DFT results

- NbPd(100) surface in C2/m, monoclinic, film 4.5 angstroms in thickness: LDA (remark: doubtful) density of states within about 0.2 eV of the Fermi level 0.820 states/eV per atom